{"formula": "low-density amorphous structure of InGaZnO4 at 5.53 grams per cubic centimetre", "case": "Ga atom (bonded to 4 O at 1.83 to 1.91 Å), quenched sample no. 5, free of defects", "xc": "HSE06 on r2SCAN geometries", "remark": "such values missed their lab check; a learned potential made the glass", "quadrupole coupling C_Q of ⁷¹Ga [MHz]": 22.7}